At the PET-OMAD-S (machine-learned potential) level, Ag2Ga2STe3 (C2, No. 5) shows a volume of 27.4 Å³/atom.

At the r²SCAN+D3(BJ) level, Te substituting for As in In2Ga2AsSb3 (P3m1) (1 in 4) (remark: doubtful) shows a net spin moment of the cell of 0.444 μB and a largest spin moment on one atom of 0.076 μB.

According to PET-OMat-S+D3(BJ) (machine-learned potential), HfTiZrS3Se3 (R3, No. 146) has a shear modulus (Hill average) of 27.81 GPa, a Young's modulus (Hill average) of 68.04 GPa, an elastic constant C11 of 121.3 GPa, an elastic constant C12 of 28.34 GPa, an elastic constant C13 of 13.88 GPa and an elastic constant C33 of 50.78 GPa.

According to TASK, neutral H_i in KICl2 (R-3m, No. 166) (28-atom cell) has a net spin moment of the cell of 1 μB and a largest spin moment on one atom of 0.459 μB.

According to v2-sregTM, Lu substituting for Nb (6-fold site) in Nb3B2 (P4/mbm) (8.33% Lu) has a density of states within about 0.4 eV of the Fermi level of 0.395 states/eV per atom.

According to GAM, theta-TaN (P-6m2, No. 187) has a density of states within about 0.4 eV of the Fermi level of 0.043 states/eV per atom.

At the hybrid DFT (HSE06) level, a neutral F vacancy in MnVP2O8F2 (P-1) (28-atom cell, from the pure elements) (remark: doubtful: it includes the strain energy of another functional's geometry) shows a defect formation energy of 2.53 eV.

At the DFT (r2SCAN) level, Cu4In2Al2S6TeSe (P1, No. 1) shows a mean electron mass of 0.18 m_e.

At the DFT (r2SCAN) level, chalcopyrite AgGaSe2 (I-42d, No. 122) shows a lattice constant a of 6.015 Å and a lattice constant c of 11.00 Å. In the lab, it shows a = 5.988, c = 10.884 Å.

At the DFT-PBEsol level, HfCo4Zn8 (C2/m) shows a density of states within about 0.4 eV of the Fermi level of 0.726 states/eV per atom, a spin polarisation near the Fermi level of -29.91 % and a largest spin moment on one atom of 0.978 μB.

At the HISS level, the (100) surface of Mg3SSe2 (Immm) (9.5 Å film) shows a theoretical smallest direct gap of 2.329 eV.

At the hybrid DFT (HSE06) level, Ba4Ca3MgGe4 (Pm, No. 6) shows a theoretical band gap of 0.60 eV.